First-principles data

Formula & Symmetry & Case & Method & Remark & Result & expt. \\
\hline
NaCl-type CaTe & - & neutral vacancy on the Te sublattice (V$_{Te}$), 32-atom supercell, Te-rich conditions & PBE+D3 & doubtful: it includes the strain energy of another functional's geometry & energy of formation 4.34 eV & - \\
WSe2 & - & neutral Se vacancy in a sheet, 36-atom cell, W-rich & GGA-PBEsol & - & energy of formation 1.94 eV & - \\
Bi$_2$Te$_2$Se & R-3m, rhombohedral & 2D form, 1 layer thick & PBE+D3(BJ) & - & ionisation energy 5.34 eV & - \\
α-SnO & P4/nmm & sheet, 2 layers & r2SCAN+rVV10 & - & theoretical direct gap E$_g$,dir 2.524 eV & bulk SnO (P4/nmm): smallest direct gap = 2.27 eV \\
ZrSeTe & P3m1 & neutral Se interstitial, 27-atom cell, from the pure elements & LDA & - & energy of formation 2.00 eV & - \\
Zr$_2$TiSe$_6$ & C2/m, monoclinic & - & r2SCAN+D3(BJ) & - & length of lattice vector a 13.83 Å; cell parameter along the b axis 3.712 Å; cell parameter along the c axis 8.863 Å; calculated density 5.345 g/cm³; mean NN distance 2.616 Å; β (conventional cell) 105.9 ° & - \\
Zr$_2$O$_2$TeS & P2$_1$, monoclinic & Br at the S position (Br$_{S}$), 1-in-4 replacement & PET-OMat-S+D3(BJ) (machine-learned potential) & - & substitution energy 0.57 eV & - \\
MnCo$_2$Pd & P4mm, tetragonal & (110) slab, 7.8-Å-thick slab & revPBE & - & density of states N(E) averaged over approximately E$_F$ ± 0.2 eV 0.864 states/eV per atom; near-E$_F$ spin polarization -51.16 %; highest spin moment of any atom 3.903 μ_B & - \\
alpha-Ga$_2$O$_3$ & - & (0001) slab, 9.1-Å-thick slab & PBE0@PBE & - & theoretical E$_{gap}$ 5.02 eV & bulk Ga2O3 (α, corundum, R-3c): band gap = 5.1 eV \\
CaMg$_2$Sb$_2$ & P-3m1, trigonal & (10-11) slab, 17.7-Å-thick slab & rSCAN & - & ionisation energy 5.20 eV & - \\
Ga$_3$AlN$_2$As$_2$ & Cmm2, orthorhombic & neutral vacancy on the Ga sublattice (V$_{Ga}$) (site 2 of 2), 32-atom simulation cell & GGA-PBEsol & - & max. displacement of host atoms 0.597 Å & - \\
HfTiTe$_2$Se$_2$ & - & 2D form & GGA-PBE & - & density of states N(E) averaged over approximately E$_F$ ± 0.4 eV 0.326 states/eV per atom; enthalpy of mixing from the two-dimensional end members HfTiSe$_4$ and HfTiTe$_4$ of the same structure type 15.84 meV atom⁻¹ & - \\
Ga$_2$CO & P3m1, trigonal & (11-20) slab, 10.0-Å-thick slab & r²SCAN & doubtful: it includes the strain energy of another functional's geometry & surface energy σ 1.15 J/m² & - \\
hexagonal close-packed Zn & - & (10-10) slab, 9.0-Å-thick slab & GGA-PBEsol & - & surface energy σ 0.83 J/m² & Zn (P63/mmc): mean surface energy = 0.83 J/m² (solid-vapor, at the melting point) \\
NbWSe$_2$S$_2$ & P3m1, trigonal & neutral vacancy on the W sublattice (V$_{W}$), 24-atom cell, chemical potentials of the pure elements & PBE+D3(BJ) & - & energy of formation 5.19 eV & - \\
Pb2SnSe3 & P-3m1 & neutral Li interstitial, 24-atom cell & GGA-PBEsol & - & max. displacement of host atoms 0.262 Å & - \\